| Compound | Symmetry | Case | Method | Remark | Effective mass of electrons [m_0] |
|---|---|---|---|---|---|
| Mg3P2 | P-3m1 | - | PBE+D3 | - | 0.34 |
| Al1 In1 O3 | R32, No. 155 | - | vdW-DF-cx | - | 0.24 |
| GeTe (germanium(II) telluride) | - | 2D form | DFT-r2SCAN | doubtful | 0.14 |
| YInN2 | R-3m | - | mBJ | - | 0.24 |
| orthorhombic zinc germanium dinitride | - | +4.5% (001) biaxial strain, out-of-plane dimension fixed | DFT (LDA) | - | 0.15 |
| Bi1 S6 Sb3 | - | 2D form | GLLB-SC | - | 0.19 |
| ordered Sc0.5In0.5N | P3m1, No. 156 | - | DFT-r2SCAN | - | 0.22 |
| B1 In1 N2 | P3m1, No. 156 | - | DFT-PBEsol | - | 0.18 |
| SnSi3O8 | P3m1 | - | DFT-PBE | - | 0.76 |
| Ga1 H2 O4 Y1 | Pm, No. 6 | biaxial ε∥ = -1%, (001) plane | DFT-PBE | - | 0.39 |
| Cs1 Cu2 I3 | Cmcm, No. 63 | - | revTPSS | - | 0.27 |
| K3InCl6 | Fm-3m | at 3 GPa | DFT (LDA) | - | 0.43 |